Calculations on a neutral Ti-site vacancy (VTi) in NbTi4N4 in I4/m, tetragonal (36-atom supercell) with HSE06 yield a density of states within about 0.4 eV of the Fermi energy of 0.338 states/eV per atom. With r2SCAN, we obtain for a RhIrW2(110) slab in P4/mmm, tetragonal (thickness t = 3.9 Å) (remark: doubtful) a density of states within about 0.2 eV of the Fermi energy of 0.862 states/eV per atom. With HSE06, we obtain for a neutral Al-on-Ti antisite (AlTi) in Al3TiN4 in I4/mmm, tetragonal (40-atom supercell, elemental reference states) (remark: doubtful: it includes the strain energy of another functional's geometry) a formation enthalpy of -0.21 eV. With HSE06, we obtain for Ga2ZnAuCa in Imm2, orthorhombic a density of states within about 0.4 eV of the Fermi energy of 0.319 states/eV per atom.